DFT results

CsH$_{2}$I in Pmmn, no. 59 by HLE16 => average electronic part of the relative permittivity 2.232, n$_{avg}$ (long-wavelength limit, mean over directions) 1.494
Zn6S2Te3Se in P1 by r2SCAN => average electronic part of the relative permittivity 6.931, n$_{avg}$ (long-wavelength limit, mean over directions) 2.633
BaSrO$_{4}$ in Cmmm, no. 65 by r2SCAN => average electronic part of the relative permittivity 3.236, n$_{avg}$ (long-wavelength limit, mean over directions) 1.799
CsNaMg$_{2}$SbAs in Imm2, no. 44 by PBEsol (remark: doubtful) => average electronic part of the relative permittivity 7.870, n$_{avg}$ (long-wavelength limit, mean over directions) 2.805
LaSCl (lanthanum sulfide chloride) in Pnma, no. 62 by PBEsol => average electronic part of the relative permittivity 6.549, n$_{avg}$ (long-wavelength limit, mean over directions) 2.559
SrCa$_{2}$N$_{2}$ in P$\bar{3}$m1, no. 164 by EV93 => average electronic part of the relative permittivity 6.008, n$_{avg}$ (long-wavelength limit, mean over directions) 2.451
MgCu$_{2}$SiS$_{2}$Se$_{2}$ in Fmm2, no. 42 by PBEsol (remark: doubtful) => average electronic part of the relative permittivity 7.712, n$_{avg}$ (long-wavelength limit, mean over directions) 2.777
K$_{2}$ZrCl$_{2}$I$_{4}$ in C2/m, no. 12 by HLE16 => average electronic part of the relative permittivity 3.169, n$_{avg}$ (long-wavelength limit, mean over directions) 1.780
CsZnP in P6$_{3}$/mmc, no. 194 by PBEsol (remark: doubtful) => average electronic part of the relative permittivity 8.901, n$_{avg}$ (long-wavelength limit, mean over directions) 2.983
Ca$_{2}$AuO$_{2}$Br in R$\bar{3}$m, no. 166, -1.5% (0001) biaxial strain by r2SCAN+D3(BJ) => average electronic part of the relative permittivity 4.095, n$_{avg}$ (long-wavelength limit, mean over directions) 2.023, signed birefringence (n$_{ε}$ − n$_{ω}$) -0.052
BeMg$_{3}$TeS$_{3}$ in Cm, no. 8 by r2SCAN => average electronic part of the relative permittivity 4.499, n$_{avg}$ (long-wavelength limit, mean over directions) 2.121
Zn$_{2}$Si$_{2}$AsP$_{3}$ in C2, no. 5 by r2SCAN => average electronic part of the relative permittivity 9.842, n$_{avg}$ (long-wavelength limit, mean over directions) 3.137